crystal  space group  system  theory  V<sub>0</sub> (LDA) [Å^3/atom]  E<sub>form</sub> calculated within the LDA [eV per atom]
calcium beryllium phosphide (CaBe<sub>2</sub>P<sub>2</sub>)  P-3m1  compare: elements  LDA  15.15  -0.797
niobium molybdenum nitride (NbMo<sub>2</sub>N<sub>3</sub>)  Pmn2<sub>1</sub>  compare: mixture  LDA  9.95  -1.031